First-principles data

Crystal	Space group	Method	Remark	Alloy formation enthalpy from the F4̄3m parent compounds AlAs and BAs [meV atom⁻¹]
AlBAs₂	P4̄m2, #115	revTPSS	doubtful: the cell and its end members may not have kept one structure	220.2
Al₃BAs₄	P4̄3m, #215	revTPSS	-	135.1